DFT results

ZnTiN₂ (space group #122), neutral F in an interstitial position, 40 atoms per supercell, pure elements as reference; N12 (remark: doubtful: it includes the strain energy of another functional's geometry); ΔEf -0.04 eV
TaVSi (space group #189); SevenNet-l3i5 (machine-learned potential); heat of formation -0.56 eV per atom
Ba2Au3Sn4As (space group P-4m2), neutral Au interstitial, 30-atom cell; r2SCAN; D(E) averaged from about 0.4 eV below to about 0.4 eV above EF 0.338 states/eV per atom
W2Mo (space group I4/mmm), (001) surface, 9.4 Å film; HSE03; calculated band gap 0.00 eV
Mo₃VS₃Se₅ (space group #156), Fe at the Mo position (site 1 of 3), sublattice concentration 1/9; r2SCAN; D(E) averaged from about 0.4 eV below to about 0.4 eV above EF 0.294 states/eV per atom; spin polarization around the Fermi energy 23.77 %; cell spin magnetic moment 4.771 μB; maximum local spin moment 2.022 μB
Sc2GaAl3N6 (space group P4mm); HSE06; calculated widest gap in the density of states around EF 1.871 eV; calculated gap between the highest occupied and lowest unoccupied levels 1.871 eV
CaMgAuIn, (110) film, about 12 Å thick (on the ordered crystal's own axes), with Zn for the outermost In; r2SCAN; work function 3.78 eV
Sn₄BiTe₅ (space group #87), (1 1 0) facet, 21.1 Å thin film; BEEF-vdW (remark: doubtful); D(E) averaged from about 0.2 eV below to about 0.2 eV above EF 0.469 states/eV per atom
Ba₂ZnAsSb (space group #11), (0 1 0) facet, 11.5 Å thin film; HSE06; E_vac − E_CBM 2.65 eV
MoPd4 (space group R-3m), (10-11) surface, 7.1 Å film; MACE-MPA-0 (machine-learned potential); surface energy γ 1.72 J/m²
MnFe4Al3 (space group P4/mmm), (110) surface, 6.0 Å film; PBEsol+DMFT; maximum long-time d-shell magnetic moment in the paramagnetic phase 2.216 μB; largest instantaneous d-shell magnetic moment 2.824 μB
Ga₂AlSb₃ (space group #9), P at the Sb position (site 1 of 3), 5.56% P doping; HSE06; calculated widest gap in the density of states around EF 1.192 eV; calculated gap between the highest occupied and lowest unoccupied levels 1.192 eV
LaNb₂Ni₉ (space group #12), neutral Ni monovacancy (10-fold site), supercell size: 36 atoms; HSE06; D(E) averaged from about 0.4 eV below to about 0.4 eV above EF 0.685 states/eV per atom
In₅GaAs₅Sb (space group #8), Te at the As position (site 1 of 5), sublattice concentration 1/15; optB88-vdW (remark: doubtful: it includes the strain energy of another functional's geometry); substitution energy 0.11 eV
In₂Bi₃Sb (space group #187); PET-OMat-S (machine-learned potential) (remark: doubtful: the cell and its end members may not have kept one structure); E_mix (ref. InBi₂ and InSb₂, both P6/mmm) 4.954 meV atom⁻¹
SnGe14Si (space group R3m), neutral Ge vacancy (site 4 of 14), 48-atom cell, from the pure elements; WC (remark: doubtful: it includes the strain energy of another functional's geometry); ΔEf 1.81 eV